Computed values

Formula  Case  Theory  Hole conductivity effective mass (directional harmonic mean) [mₑ]  Energy difference ΔE with respect to the unstrained lattice [meV atom⁻¹]  Average in-plane stress σ2D (+ tensile, − compressive) [N/m]
MoS2  sheet, -1.2% biaxial strain in its plane  DFT-r2SCAN  0.557  5.107  -2.223